Q: What does BLYP give for Al3Ru2 (I4/mmm, tetragonal)?
A: The mean atomic volume is 14.5 A^3/atom.

Task: estimate the hybrid DFT (HSE06) result for Ni7Sc (P-6m2, hexagonal).
Answer: DOS within ~0.4 eV of E_F 0.326 states/eV per atom, spin polarization P close to the Fermi level -37.40 % and maximum site-projected spin moment 0.984 μB

Task: estimate the DFT-PBEsol result for vanadium substituting for Te (site 2 of 2) in weberite-type Ag2O7Te2 (1 in 8).
Answer: ΔE_sub -4.72 eV

Task: estimate the hybrid DFT (HSE06) result for the Ga_Pd (q = 0) defect in GaHfPdRu (I-4m2, tetragonal) (32-atom cell, from the pure elements) (remark: doubtful: it includes the strain energy of another functional's geometry).
Answer: defect formation energy 2.18 eV

Q: What does DFT (r2SCAN) give for a neutral Si vacancy (next to 4 Hf, 1 Si and 4 Ta) in Hf2Ta3Si4 (P21/c) (36-atom cell, from the pure elements)?
A: The defect formation energy is 2.58 eV.

Q: What does N12 give for the Pb_Sn defect in ordered BeSnP1.5As0.5 (C2, monoclinic) (1 in 12)?
A: The ΔE_sub is 1.03 eV.

Q: What does DFT (r2SCAN) give for ordered ZnSe0.5Te0.5 (Cm, monoclinic)?
A: The CBM effective mass is 0.12 m_0.

Task: estimate the r2SCAN+D4 result for the Se_C defect in Al4CO4 (aluminum tetraoxycarbide) (Cmc2_1, orthorhombic) (1 in 6).
Answer: calculated largest E_g near the Fermi energy 2.757 eV and calculated highest occupied to lowest unoccupied eigenvalue gap 1.382 eV

Task: estimate the hybrid DFT (HSE06) result for the Ag2GeSTe2 (100) surface (Cmc2_1, orthorhombic) (6.5 Å film).
Answer: surface energy per unit area 0.09 J/m2

Task: estimate the DFT (LDA) result for Au2CaIn (Fm-3m, cubic).
Answer: DOS within ~0.4 eV of E_F 0.360 states/eV per atom

Q: What does DFT (LDA) give for the CaNi4Sn2 (101) surface (I4/mcm, tetragonal) (8.1 Å film)?
A: The DOS within ~0.2 eV of E_F is 0.745 states/eV per atom.

Task: estimate the DFT (r2SCAN) result for the (110) surface of HfPdAgIn (F-43m) (11.6 Å film).
Answer: DOS within ~0.2 eV of E_F 0.541 states/eV per atom